DFT results

| compound | symmetry | theory | remark | highest optical phonon frequency at Γ [1/cm] |
|---|---|---|---|---|
| MgMnO3 | R-3 | SevenNet-l3i5 (machine-learned potential) | not the ground state; without LO-TO splitting | 629 |
| orthorhombic PbMg₂S₂Se | Cmc2₁ | DFT (r2SCAN) | without LO-TO splitting | 362 |
| orthorhombic lead platinum oxide (PbPtO₄) | Cmmm | MACE-MPA-0 (machine-learned potential) | without LO-TO splitting | 581 |
| trigonal B₂Al₄P₅As | P3m1 | DFT (PBEsol) | without LO-TO splitting | 706 |